DFT results

methyl-functionalized amorphous SiO2 (model of SiOCH) with 2.8 Si-CH3/nm² and 1.4 OH/nm², full inhibitor layer of 1,3-diisopropylimidazol-2-ylidene (bound by IiPr + H* → C9H17N2*), supercell area 1.45 nm², surface density 0.7 molecules per nm² by r²SCAN+rVV10 (remark: one more molecule would fit; one patch of a glass that a learned potential made; the slab may have a lower form) → A_vdW/A_surface, with A_vdW the area covered by the molecules' van der Waals spheres 0.36, maximum opening diameter 7.6 Å, mean height of the topmost atoms of the molecules above the surface 3.5 Å
amorphous Si3N4 surface with 4.3 NH2 nm⁻² and 4.3 NH nm⁻², inhibitor layer of CF3C2H4SH (bound by CF3C2H4SH + NH2* → C3H4SF3* + NH3), supercell area 1.16 nm², surface density 0.9 molecules per nm² by r²SCAN+rVV10 (remark: one patch of a glass that a learned potential made; the slab has a lower form; this layer may not form) → A_vdW/A_surface, with A_vdW the area covered by the molecules' van der Waals spheres 0.27, maximum opening diameter 8.1 Å, mean height of the topmost atoms of the molecules above the surface 3.3 Å
a-Al2O3 (7.2 OH/nm²), inhibitor layer of benzoic acid (bound by PhCOOH + OH* → C7H5O2* + H2O), supercell area 1.11 nm², surface density 0.9 molecules per nm² by r²SCAN+rVV10 (remark: one patch of a glass that a learned potential made; the slab has a lower form) → A_vdW/A_surface, with A_vdW the area covered by the molecules' van der Waals spheres 0.30, maximum opening diameter 7.6 Å, mean height of the topmost atoms of the molecules above the surface 4.0 Å
Mo (110), bare, inhibitor layer of pinacolborane (bound by HBpin → BC6H12O2* + ½ H2), supercell area 1.54 nm², surface density 0.7 molecules per nm² by r²SCAN+rVV10 (remark: this form may be reached only by further steps) → A_vdW/A_surface, with A_vdW the area covered by the molecules' van der Waals spheres 0.25, maximum opening diameter 8.4 Å, mean height of the topmost atoms of the molecules above the surface 5.5 Å
a-InGaZnO4 (6.9 OH/nm²), inhibitor layer of aniline (bound by aniline + OH* → C6H6N* + H2O), supercell area 1.16 nm², surface density 0.9 molecules per nm² by r²SCAN+rVV10 (remark: one patch of a glass that a learned potential made; sensitive to the site; the slab has a lower form) → A_vdW/A_surface, with A_vdW the area covered by the molecules' van der Waals spheres 0.32, maximum opening diameter 7.7 Å, mean height of the topmost atoms of the molecules above the surface 2.1 Å
bare W(110), inhibitor layer of pinacolborane (bound by HBpin → BC6H12O2* + ½ H2), 1.48 nm² cell, 0.7 molecules per nm² by r²SCAN+rVV10 (remark: this form may be reached only by further steps) → A_vdW/A_surface, with A_vdW the area covered by the molecules' van der Waals spheres 0.26, maximum opening diameter 7.8 Å, mean height of the topmost atoms of the molecules above the surface 5.5 Å
bare TiN(100) slab, inhibitor layer of pentanenitrile (bound by BuCN → C5H8N* + ½ H2), supercell area 1.78 nm², surface density 0.6 molecules per nm² by r²SCAN+rVV10 → A_vdW/A_surface, with A_vdW the area covered by the molecules' van der Waals spheres 0.20, maximum opening diameter 9.9 Å, mean height of the topmost atoms of the molecules above the surface 4.2 Å
Ru (0001), bare, inhibitor layer of (3-aminopropyl)triethoxysilane (bound by APTES → SiC9H22NO3* + ½ H2), supercell area 1.57 nm², surface density 0.6 molecules per nm² by r²SCAN+rVV10 → A_vdW/A_surface, with A_vdW the area covered by the molecules' van der Waals spheres 0.41, maximum opening diameter 7.0 Å, mean height of the topmost atoms of the molecules above the surface 7.2 Å
a-HfO2 (6.7 OH/nm²), inhibitor layer of pentanenitrile (bound by BuCN + H* → C5H10N*), supercell area 1.19 nm², surface density 0.8 molecules per nm² by r²SCAN+rVV10 (remark: one patch of a glass that a learned potential made; this layer may not form) → A_vdW/A_surface, with A_vdW the area covered by the molecules' van der Waals spheres 0.29, maximum opening diameter 6.9 Å, mean height of the topmost atoms of the molecules above the surface 3.4 Å
amorphous-like RuO2 layer on Ru(0001) with 3.8 surface OH per nm² (modelling Ru's native oxide), inhibitor layer of acetylacetone (enol) (bound by Hacac + OH* → C5H7O2* + H2O), supercell area 1.57 nm², surface density 0.6 molecules per nm² by r²SCAN+rVV10 (remark: one patch of a glass that a learned potential made; sensitive to the site) → A_vdW/A_surface, with A_vdW the area covered by the molecules' van der Waals spheres 0.18, maximum opening diameter 9.5 Å, mean height of the topmost atoms of the molecules above the surface 4.3 Å
amorphous WO3 with 4.1 × 10¹⁴ OH/cm² (model of W native oxide), inhibitor layer of aniline (bound by aniline + OH* → C6H6N* + H2O), supercell area 1.46 nm², surface density 0.7 molecules per nm² by r²SCAN+rVV10 (remark: one patch of a glass that a learned potential made; this layer may not form) → A_vdW/A_surface, with A_vdW the area covered by the molecules' van der Waals spheres 0.19, maximum opening diameter 9.1 Å, mean height of the topmost atoms of the molecules above the surface 4.1 Å
Cu (111), bare, inhibitor layer of butyl(dimethylamino)dimethylsilane (bound by SiMe2(nBu)(NMe2) → SiC8H20N* + ½ H2), supercell area 1.48 nm², surface density 0.7 molecules per nm² by r²SCAN+rVV10 → A_vdW/A_surface, with A_vdW the area covered by the molecules' van der Waals spheres 0.39, maximum opening diameter 6.5 Å, mean height of the topmost atoms of the molecules above the surface 5.4 Å
clean C54-TiSi2(001), inhibitor layer of butylphosphonic acid (bound by BuPO3H2 → PC4H10O3* + H*), supercell area 1.57 nm², surface density 0.6 molecules per nm² by r²SCAN+rVV10 (remark: sensitive to the site; the slab has a lower form) → A_vdW/A_surface, with A_vdW the area covered by the molecules' van der Waals spheres 0.28, maximum opening diameter 8.4 Å, mean height of the topmost atoms of the molecules above the surface 5.0 Å
Cu2O(100) with 5.6 bridging OH per nm² (a model of copper's native oxide), inhibitor layer of butanethiol (bound by BuSH + OH* → C4H9S* + H2O), 1.43 nm² cell, 0.7 molecules per nm² by r²SCAN+rVV10 → A_vdW/A_surface, with A_vdW the area covered by the molecules' van der Waals spheres 0.22, maximum opening diameter 9.3 Å, mean height of the topmost atoms of the molecules above the surface 4.3 Å
a-Ta2O5 (4.7 OH/nm²), inhibitor layer of ethanol (bound by EtOH + OH* → C2H5O* + H2O), supercell area 1.27 nm², surface density 0.8 molecules per nm² by r²SCAN+rVV10 (remark: one patch of a glass that a learned potential made; the slab has a lower form) → A_vdW/A_surface, with A_vdW the area covered by the molecules' van der Waals spheres 0.16, maximum opening diameter 9.8 Å, mean height of the topmost atoms of the molecules above the surface 2.1 Å
Co (0001), bare, inhibitor layer of butylphosphonic acid (bound by BuPO3H2 → PC4H10O3* + ½ H2), supercell area 1.47 nm², surface density 0.7 molecules per nm² by r²SCAN+rVV10 → A_vdW/A_surface, with A_vdW the area covered by the molecules' van der Waals spheres 0.26, maximum opening diameter 8.1 Å, mean height of the topmost atoms of the molecules above the surface 5.2 Å